[HSEsol] trigonal Sc8(CN2)3N6 (P-31m): volume = 11.7 Å³/atom
[r2SCAN+rVV10] monoclinic Zn2SbN3 (C2/m): volume = 10.7 Å³/atom
[DFT-r2SCAN] monoclinic Co2Cr3O12 (P21/c): volume = 12.6 Å³/atom
[r2SCAN+rVV10] ZrTa2S7 (P21/m): volume = 20.6 Å³/atom